DFT results

- tantalum (Ta) [Im3̄m], free-standing [110] nanowire (d = 1.54 nm), 48 atoms in one repeat length: r2SCAN (remark: this method missed its lab check on elements' work functions; magnetic here, unlike the bulk, perhaps spuriously) work function 3.95 eV